First-principles data

formula	symmetry	system	theory	remark	result
V_Ga near the SiO2/GaN(1-100) interface	-	4.3 Å into the GaN from interface 2, at a site bonded to 4 N	HSE06 hybrid DFT	one site in one model; a metastable level; the defect moves or rebonds away from this site; not converged with the cell's size; this method missed its lab check	thermodynamic transition level ε(+2/+1) relative to the valence band maximum of amorphous SiO2 2.16 eV; thermodynamic transition level (+2/+1), energy below the conduction band minimum of amorphous SiO2 5.31 eV
the reaction Al(CH3)3Cl* → Al(CH3)3* + Cl* on Al-terminated Ni2Al3(10-11)	-	-	optB88-vdW//rev-vdW-DF2	this method puts whole depositions too far uphill	reaction energy at infinite separation of the adsorbed species -0.26 eV
monoclinic zirconium oxide	#14	Ca_Zr-C_O, charge -2, on the O site with 3 Zr at 2.05 to 2.16 Å, atom: O with 2 Zr at 1.98 to 2.11 Å and 1 Ca at 2.22 Å, 2.2 Å from the defect	PBEsol ΔSCF on r²SCAN geometries	such values missed their lab check	O 1s XPS chemical shift vs. the equivalent site in the defect-free crystal -0.77 eV; O 1s core-level shift with respect to the site-averaged pristine bulk value -1.00 eV
extra Rh atom in H-free amorphous silicon oxycarbide with 9% C	-	charge 0, mean over cells' lowest sites	HSE06 on r²SCAN geometries	not checked against measurements; the glass is a bond-switching model	solution energy referenced to the isolated Rh atom -2.01 eV
InGaZnO4	P2/m	Hf on In's site next to a vacancy of Ga, with its cations ordered, on the In site with 6 O neighbours at a mean 2.19 Å, net spin 2 μB at charge 0 and 1 μB at charge -1	DD-r²SCAN	one charge is never the lowest (negative U); such barriers missed their lab check, and real ones can be far lower	Marcus barrier for electron capture in charge state 0 0.26 eV; activation barrier for capture of a hole at charge -1, Marcus model 0.06 eV
cubic TaC (tantalum monocarbide)	#225	Sb_i center	optB86b-vdW on r²SCAN geometries	not checked against measurements; it pushes an atom of C off its site	E_sol(Sb) vs. bulk Sb 12.95 eV
amorphous 1:3:6 indium-gallium-zinc oxide	-	Zn atom (bonded to 3 O; to 4 O without the defect; 1.80 Å from the defect) at an O vacancy (charge 0; the missing O was bonded to 4 Zn; nearest metals Zn at 1.6 Å, Zn at 1.8 Å, Zn at 1.9 Å, Zn at 2.6 Å and Ga at 3.5 Å)	r2SCAN meta-GGA	such values missed their lab check; a learned potential made the glass	⁶⁷Zn C_Q 16.9 MHz; electric-field-gradient (EFG) asymmetry η 0.72
N2H4 adsorbed on Mo(321) precovered with 2.4 (Cp) per nm²	-	1.67 nm² cell	RPBE//rev-vdW-DF2	the same calculation in rev-vdW-DF2 missed its lab check on clean surfaces; the layer has a lower arrangement that the search missed	surface binding energy of the adsorbate, Eb (negative if bound) -0.50 eV